Calculated properties

SrInVO4 (I4mm), at 5 GPa
functional: PET-OMat-S (machine-learned potential)
cell volume per atom: 12.9 A^3/atom

HfZrSiGeTe$_{8}$, atomically thin sheet, -1% uniaxial strain along a shortest lattice vector
functional: GGA-PBE
remark: doubtful
electron affinity: 3.99 eV

zirconium aluminum antimonide (Zr$_{6}$AlSb) (C2/m), -2% biaxial strain in the (001) plane
functional: GGA-PBEsol
maximum first-shell Sb–neighbour separation r$_{max}$: 3.231 Å
(001) out-of-plane strain: 2.786 %

Nb-Al-Mo compound NbAlMo (P3m1)
functional: MACE-MPA-0 (machine-learned potential)
G$_{VRH}$: 55.42 GPa
Hill Young's modulus E$_{H}$: 151.6 GPa
single-crystal elastic constant C11: 301.1 GPa
single-crystal elastic constant C12: 154.3 GPa
single-crystal elastic constant C13: 137.5 GPa
single-crystal elastic constant C33: 258.9 GPa

Al2SeS (R3m)
functional: r²SCAN+D3(BJ)
calculated bandgap: 1.64 eV

copper nickel tungsten oxide (Cu$_{2}$NiWO$_{6}$) (R3)
functional: r²SCAN
remark: doubtful: the run may have ended in a false, metastable or unconverged electronic or spin state
net spin moment: 0.05 μB per atom

Y-Nb compound YNb (Pm$\bar{3}$m)
functional: LAK
DOS within ~0.2 eV of E$_{F}$: 2.199 states/eV per atom
average band velocity magnitude at E$_{F}$: 3.302 10⁵ m/s
energy difference ΔE with respect to the Cm phase: 366.0 meV/atom

rhombohedral LaAlO3 (R-3c), +3% biaxial strain in the (0001) plane
functional: PBE+D3
calculated smallest valence-to-conduction band gap at the same k-point: 4.022 eV
experiment: unstrained LaAlO3 (perovskite, R-3c): band gap = 5.6 eV

platinum cobalt oxide (PtCoO$_{2}$) (R$\bar{3}$m)
functional: GGA-PBE
remark: doubtful
DOS within ~0.2 eV of E$_{F}$: 0.207 states/eV per atom

Nb-Hg compound NbHg$_{6}$ (Fm$\bar{3}$m), on the lattice of CrHg6
functional: GGA-PBEsol
DOS within ~0.2 eV of E$_{F}$: 0.894 states/eV per atom

La2FeAlO6 (P4/mmm), at 20 GPa
functional: BLYP
DOS within ~0.2 eV of E$_{F}$: 0.253 states/eV per atom
spin polarization P close to the Fermi level: -60.28 %

gadolinium titanium oxide (GdTiO$_{3}$) (Pm$\bar{3}$m)
functional: GGA-PBEsol
remark: doubtful
DOS within ~0.2 eV of E$_{F}$: 0.900 states/eV per atom
spin polarization P close to the Fermi level: -71.40 %

PbAg₂PBr (Cmmm)
functional: PET-OMAD-S (machine-learned potential)
cell volume per atom: 24.0 A^3/atom

WMoSi2C4 (P3m1), -0.5% biaxial strain in the (0001) plane
functional: GGA-PBEsol
DOS within ~0.2 eV of E$_{F}$: 0.404 states/eV per atom
E(ε) − E(0): 1.003 meV/atom
direction-averaged in-plane stress σ$_{ip}$ (positive for tension): -2.183 GPa

Ti2Ta (P3m1)
functional: PET-MAD-S 1.6 (machine-learned potential)
K$_{0}$: 122 GPa

Ru-Fe-Sn compound Ru$_{2}$FeSn (Fm$\bar{3}$m)
functional: r²SCAN
net spin moment: 1.10 μB per atom
experiment: saturation moment per atom = 0.825 μB (Heusler, 77 K, in a field of 7 kOe)

MgCd$_{2}$SeTe$_{2}$ (Cm), +1.5% uniaxial strain along [010]
functional: r²SCAN+D4
cell volume per atom: 32.2 A^3/atom

Al$_{7}$As$_{4}$Sb$_{3}$ (R3m)
functional: GGA-PBE
E$_{form}$: -0.31 eV per atom

vanadium titanium niobium oxide (VTiNbO$_{6}$) (Cm), +1.5% biaxial strain in the (001) plane
functional: MACE-MPA-0 (machine-learned potential)
cell volume per atom: 12.3 A^3/atom

yttrium bismuth antimonide (Y$_{4}$Bi$_{3}$Sb) (Pm$\bar{3}$m)
functional: GGA-PBE
cell volume per atom: 31.2 A^3/atom

spinel Ni$_{3}$O$_{4}$, +3% biaxial strain in the (001) plane, other dimensions held
functional: GGA-PBEsol
DOS within ~0.4 eV of E$_{F}$: 0.706 states/eV per atom
E(ε) − E(0): 23.21 meV/atom
direction-averaged in-plane stress σ$_{ip}$ (positive for tension): 12.52 GPa

K2SnCl6 (Fm-3m), +1.2% uniaxial strain along [110]
functional: PW91
calculated bandgap: 2.45 eV

TaVCo2 (P4/mmm)
functional: GGA-PBEsol
DOS within ~0.2 eV of E$_{F}$: 1.038 states/eV per atom
average band velocity magnitude at E$_{F}$: 2.513 10⁵ m/s
spin polarization P close to the Fermi level: 21.20 %
maximum local spin moment: 0.313 μB

strontium copper lead oxide (SrCuPbO$_{4}$) (I4mm)
functional: r²SCAN
DOS within ~0.2 eV of E$_{F}$: 0.303 states/eV per atom

InGaO3 (R-3), +1% biaxial strain in the (0001) plane, other dimensions held
functional: BLYP
calculated smallest valence-to-conduction band gap at the same k-point: 1.753 eV
experiment: unstrained InGaO3 (β-Ga2O3 type, C2/m): band gap = 3.3 eV (approximate)

AgNiCrO4 (P21/m)
functional: PBE+U
E$_{form}$: -1.24 eV per atom

lithium europium palladium silicide (LiEuPdSi$_{2}$) (P4/nmm)
functional: PBE+U
maximum local spin moment: 6.690 μB

potassium niobium tungsten oxide (KNbWO$_{6}$) (Imma)
functional: GGA-PBEsol
cell volume per atom: 15.4 A^3/atom

strontium hafnium niobium oxide Sr₂HfNbO₆ (P4/mmm)
functional: MACE-MPA-0 (machine-learned potential)
remark: without LO-TO splitting
highest optical phonon frequency at Γ: 709 cm⁻¹

lithium vanadium oxide (Li$_{4}$VO$_{4}$) (Cmcm)
functional: r²SCAN
maximum local spin moment: 0.930 μB

Ni-Cu compound NiCu (P$\bar{6}$m2)
functional: GGA-PBE
average band velocity magnitude at E$_{F}$: 3.289 10⁵ m/s
maximum local spin moment: 0.224 μB

gallium aluminum phosphide (GaAlP$_{2}$) (Pmn2$_{1}$), +1.5% biaxial strain in the (001) plane
functional: GGA-PBEsol
remark: without LO-TO splitting
highest optical phonon frequency at Γ: 430 cm⁻¹